Computed values

LAK run on Co1 Fe1 Si4 in R-3m finished: density of states within about 0.2 eV of the Fermi energy = 0.554 states/eV per atom
GGA-PBEsol run on B1 Nb1 Sn2 in R3m finished: density of states within about 0.2 eV of the Fermi energy = 0.483 states/eV per atom, Fermi-surface average of vF = 4.904 10⁵ m/s
GGA-PBE run on Al3 Y2 Zr3 in Amm2, -2% biaxial strain in the (010) plane finished: density of states within about 0.2 eV of the Fermi energy = 0.813 states/eV per atom, strain energy per atom = 3.432 meV per atom, average in-plane stress (tensile positive) = -1.420 GPa
GGA-PBE run on Ag2 Ni3 Sn2 in Cm, -4.5% biaxial strain in the (010) plane, other dimensions held finished: density of states within about 0.2 eV of the Fermi energy = 0.557 states/eV per atom